{"compound": "Si(100)-p(2×2) (clean, buckled dimers)", "system": "surface Si atom (bonded to 3 Si, and to Si of the adsorbate; 0.3 Å below the adsorbate-free surface's top heavy atom) beside reacted SiMeCl3 (split into CH3Cl2Si (on Si) and Cl (on Si)), θ = 0.85 nm⁻²", "method": "r2SCAN on r2SCAN+rVV10 geometries", "remark": "other products may be lower", "Bader charge of Si (ground state) [e]": 0.22, "Bader charge of Si (with the core hole, counting its charge) [e]": -1.47}
{"compound": "α-cristobalite SiO2(101) with 4.9 single silanols per nm²", "system": "Si atom (in C7H9O2Si; bonded to 2 O and C, and to O of the surface) of the adsorbed product of the step O-SiPh(OMe)2* + H2O → O-SiPh(OH)(OMe)* + MeOH (earlier: SiPh(OMe)3 binds at O-H and loses OMe as MeOH), coverage 0.61 per nm²", "method": "r2SCAN on r2SCAN+rVV10 geometries", "remark": "the product may have lower forms", "Bader charge of Si (ground state) [e]": 3.10, "Bader charge of Si (with the core hole, counting its charge) [e]": 2.93, "adsorbate's gain of Bader electrons with the core hole (which overstates the charge transfer)": 0.21}
{"compound": "clean NiSi(010) (Pnma setting, b the shortest axis)", "system": "surface Si atom (bonded to 4 Ni and Si, and to F of the adsorbate; 0.1 Å above the adsorbate-free surface's top heavy atom; one of 3 alike) beside reacted SF6 (split into F3S (on Ni) and 3 × F (on Si)), θ = 0.89 nm⁻²", "method": "r2SCAN on r2SCAN+rVV10 geometries", "remark": "the thin slab distorts; the surface is metastable, as it has a lower form; other products may be lower", "Bader charge of Si (ground state) [e]": 1.07, "Bader charge of Si (with the core hole, counting its charge) [e]": 0.42, "range of the initial-state Si 2p3/2 shifts over the like atoms (highest less lowest) [eV]": 0.27}
{"compound": "beta-Si3N4", "space_group": "P63/m", "system": "interstitial Pt, charge -2", "method": "r2SCAN meta-GGA", "Bader charge of Si (mean over 3 atoms 2.5 Å from the defect's centre) [e]": 2.97, "Bader charge of N (mean over 3 atoms 2.7 Å from the defect's centre) [e]": -2.28, "Bader charge of N (mean over 6 atoms 3.0 Å from the defect's centre) [e]": -2.30, "Bader charge of Si (mean over 3 atoms 3.1 Å from the defect's centre) [e]": 3.07, "Bader charge of N (mean over 2 atoms 4.3 Å from the defect's centre) [e]": -2.29}
{"compound": "4H-carborundum", "space_group": "P6₃mc, #186", "system": "N–O complex (N_C–Oᵢ), 4H polytype, charge +1, on the C site with 4 Si at 1.88 to 1.90 Å, atom: Si with 1 O at 1.59 Å, 2 C at 1.82 Å and 1 N at 1.88 Å, 1.6 Å from the defect", "method": "r2SCAN meta-GGA", "Bader charge of Si (ground state) [e]": 2.88, "change in the Bader charge of Si (from the perfect crystal) [e]": 0.15}
{"compound": "hydroxylated α-Al2O3(0001), with 15.3 bridging OH per nm²", "system": "Si atom (in C4H13N2Si; bonded to H and 2 N, and to O of the surface) of the adsorbed product of the step O-H* + SiH(NMe2)3 → O-SiH(NMe2)2* + HNMe2, coverage 0.73 per nm²", "method": "r2SCAN on r2SCAN+rVV10 geometries", "remark": "the product may have lower forms", "Bader charge of Si (ground state) [e]": 3.01, "Bader charge of Si (with the core hole, counting its charge) [e]": 2.83, "adsorbate's gain of Bader electrons with the core hole (which overstates the charge transfer)": 0.28}
{"compound": "bare CoSi2(111), ending in a Si-Co-Si trilayer", "system": "surface Si atom (bonded to 3 Co and 2 Si, and to Cl and Zr of the adsorbate; level with the adsorbate-free surface's top heavy atom; one of 2 alike) beside intact adsorbed ZrCl4, coverage 0.91 per nm²", "method": "r2SCAN on r2SCAN+rVV10 geometries", "remark": "at best metastable, as a reacted form is lower", "Bader charge of Si (ground state) [e]": 0.74, "Bader charge of Si (with the core hole, counting its charge) [e]": -0.18}
{"compound": "Si2N2O", "space_group": "Cmc21", "system": "F on O's site next to a vacancy of Si, charge -3", "method": "r2SCAN meta-GGA", "Bader charge of Si (mean over 2 atoms 3.3 Å from the defect's centre) [e]": 3.11, "Bader charge of N (one atom 3.3 Å from the defect's centre) [e]": -2.31, "Bader charge of Si (one atom 3.4 Å from the defect's centre) [e]": 3.11, "Bader charge of N (one atom 3.5 Å from the defect's centre) [e]": -2.31, "Bader charge of Si (one atom 3.6 Å from the defect's centre) [e]": 3.10, "Bader charge of Si (one atom 3.7 Å from the defect's centre) [e]": 3.12}
{"compound": "GaAs", "space_group": "F-43m", "system": "Si on Ga's site at the coherent twin boundary on (111), a rotation twin, charge +1", "method": "r2SCAN (VASP)", "Bader charge of Si (on the site nearest the fault plane) [e]": 1.1, "shortest Si-As distance (on the site nearest the fault plane) [Å]": 2.396, "displacement of Si off its site (on the site nearest the fault plane) [Å]": 0.00, "Bader charge of Si (far from the fault) [e]": 1.1, "shortest Si-As distance (far from the fault) [Å]": 2.395, "displacement of Si off its site (far from the fault) [Å]": 0.01}
{"compound": "hydroxylated wurtzite ZnO(0001) surface with 5.6 OH per nm² in bridge sites", "system": "Si atom (in C3H9Si; bonded to 3 C, and to O of the surface) of reacted SiMe3Cl (split into C3H9Si (on O) and Cl (on Zn)), θ = 0.92 nm⁻²", "method": "r2SCAN on r2SCAN+rVV10 geometries", "remark": "the slab has an unscreened polarization field; other products may be lower", "Bader charge of Si (ground state) [e]": 2.92, "Bader charge of Si (with the core hole, counting its charge) [e]": 2.29, "adsorbate's gain of Bader electrons with the core hole (which overstates the charge transfer)": 0.27}